{"compound": "Y-substituted wurtzite ZnO (cation-site fraction 12.5%) with compensating cation vacancies (cation-site fraction 6.25%)", "system": "zero external stress, random alloy modelled by one Zn₃₉Y₆O₄₈ SQS, no domain walls", "method": "GGA-PBEsol", "remark": "not checked against measurements", "elastic constant C11 [GPa]": 153, "elastic constant C12 [GPa]": 92, "elastic constant C13 [GPa]": 81, "elastic constant C33 [GPa]": 175, "elastic constant C44 [GPa]": 30}
{"compound": "wurtzite-type ZnO with cadmium substituted on 8.33% of the cation sites", "system": "single-domain (0001) epitaxial film, -2% biaxial strain, alloy modeled by one Zn₄₄Cd₄O₄₈ SQS", "method": "r²SCAN+rVV10", "remark": "not checked against measurements", "elastic constant C11 [GPa]": 203, "elastic constant C12 [GPa]": 136, "elastic constant C13 [GPa]": 127, "elastic constant C33 [GPa]": 252, "elastic constant C44 [GPa]": 29}
{"compound": "Ba- and W-codoped o-ZrO₂ (Pca2₁), Ba at 3.12% and W at 3.12% of the cation sublattice", "system": "zero external stress, one Zr₃₀BaWO₆₄ SQS supercell, one domain, index 1 for the long axis and 3 for the polar axis, pointing along P relative to fluorite", "method": "DFT-LDA", "remark": "not checked against measurements", "elastic constant C11 [GPa]": 355, "elastic constant C22 [GPa]": 370, "elastic constant C33 [GPa]": 332, "elastic constant C23 [GPa]": 132, "elastic constant C13 [GPa]": 111, "elastic constant C12 [GPa]": 151}
{"compound": "Ge-substituted wurtzite Zn₀.₆₇Mg₀.₃₃O (cation-site fraction 4.17%) with compensating cation vacancies (cation-site fraction 4.17%)", "system": "zero external stress, random alloy modelled by one Zn₂₈Mg₁₆Ge₂O₄₈ SQS, no domain walls", "method": "r²SCAN+rVV10", "remark": "not checked against measurements", "elastic constant C11 [GPa]": 185, "elastic constant C12 [GPa]": 109, "elastic constant C13 [GPa]": 91, "elastic constant C33 [GPa]": 152, "elastic constant C44 [GPa]": 41}
{"compound": "Y- and W-codoped o-HfO₂ (Pca2₁), Y at 6.25% and W at 3.12% of the cation sublattice", "system": "zero external stress, one Hf₂₉Y₂WO₆₄ SQS supercell, one domain, index 1 for the long axis and 3 for the polar axis, pointing along P relative to fluorite", "method": "GGA-PBEsol", "remark": "not checked against measurements", "elastic constant C11 [GPa]": 369, "elastic constant C22 [GPa]": 384, "elastic constant C33 [GPa]": 376, "elastic constant C23 [GPa]": 127, "elastic constant C13 [GPa]": 114, "elastic constant C12 [GPa]": 144}
{"compound": "Y/H co-substituted polar orthorhombic HfO₂, Y at 3.12% of the cation sublattice and H at 1.56% of the anion sublattice", "system": "zero external stress, one Hf₃₁YO₆₃H SQS supercell, one domain, index 1 for the long axis and 3 for the polar axis, pointing along P relative to fluorite", "method": "r²SCAN", "remark": "not checked against measurements", "elastic constant C11 [GPa]": 380, "elastic constant C22 [GPa]": 410, "elastic constant C33 [GPa]": 404, "elastic constant C23 [GPa]": 132, "elastic constant C13 [GPa]": 110, "elastic constant C12 [GPa]": 146}
{"compound": "polar orthorhombic (Pca21) ZrO₂ with Ca on 6.25% of the cation sites and compensating vacancies on 3.12% of the O sites", "system": "(111) thin film under 0% epitaxial strain, equal biaxial, one Zr₃₀Ca₂O₆₂ SQS supercell, single-domain, Cartesian 1 along the longest lattice vector of the polar cell, 3 along +P with fluorite as the zero of polarization", "method": "r²SCAN+rVV10", "remark": "not checked against measurements; the polar phase is strongly distorted", "elastic constant C11 [GPa]": 324, "elastic constant C22 [GPa]": 408, "elastic constant C33 [GPa]": 402, "elastic constant C23 [GPa]": 134, "elastic constant C13 [GPa]": 107, "elastic constant C12 [GPa]": 130}
{"compound": "polar orthorhombic (Pca21) HfO2 with Ba on 3.12% of the cation sites and Mo on 3.12% of the cation sites", "system": "stress-free, one quasi-random Hf30BaMoO64 cell, single domain, axis 1 the long one and 3 along the polarization as counted from fluorite", "method": "GGA-PBEsol", "remark": "not checked against measurements", "elastic constant C11 [GPa]": 318, "elastic constant C22 [GPa]": 367, "elastic constant C33 [GPa]": 349, "elastic constant C23 [GPa]": 128, "elastic constant C13 [GPa]": 96, "elastic constant C12 [GPa]": 129}
{"compound": "polar orthorhombic Hf₀.₂₅Zr₀.₇₅O₂ (space group 29) with a cation-site Ti fraction of 6.25%", "system": "zero external stress, one Zr₂₃Hf₇Ti₂O₆₄ SQS supercell, one domain, index 1 for the long axis and 3 for the polar axis, pointing along P relative to fluorite", "method": "GGA-PBEsol", "remark": "not checked against measurements", "elastic constant C11 [GPa]": 330, "elastic constant C22 [GPa]": 369, "elastic constant C33 [GPa]": 360, "elastic constant C23 [GPa]": 116, "elastic constant C13 [GPa]": 92, "elastic constant C12 [GPa]": 124}